Simulation summary

- Be4IrAl (F-43m): DFT-LDA (remark: doubtful: it includes the strain energy of another functional's geometry) formation energy -0.6 eV/atom
- delafossite PtCoO2: SCAN (remark: doubtful: it includes the strain energy of another functional's geometry) formation energy -1.2 eV/atom
- MgZn3Hg2S2Se4 (Cm): HSE06 hybrid DFT formation energy -0.8 eV/atom
- CoNi4Ir7 (Cmmm): HSE06 hybrid DFT (remark: doubtful: it includes the strain energy of another functional's geometry) formation energy 0.2 eV/atom
- intermetallic RhAl2Cu2 (P4/m), 1/1 SL: GGA-PBEsol formation energy -0.4 eV/atom
- GeSeS (P-4m2), 2/2 SL: DFT-LDA formation energy -0.3 eV/atom
- CuAl (Pm-3m): GGA-PBEsol formation energy -0.2 eV/atom [measured: CuAl (C2/m): formation enthalpy = -9.5 kcal/mol (298 K)]
- TaNbPd (P4/nbm), 2 + 2 superlattice: r2SCAN meta-GGA formation energy -0.1 eV/atom
- Zr4S4Se3Te (P3m1): rev-vdW-DF2 formation energy -1.5 eV/atom
- intermetallic Ag3Au3Sn2 (Pmn21), 2/2 SL: GGA-PBEsol formation energy -0.1 eV/atom
- MgAlGaSe4 (P222), 3 + 3 superlattice: PET-OMAD-S (machine-learned potential) formation energy -0.8 eV/atom
- LaLuO3 (P2/c), 2 + 2 superlattice: TPSS (remark: doubtful: it includes the strain energy of another functional's geometry) formation energy -3.5 eV/atom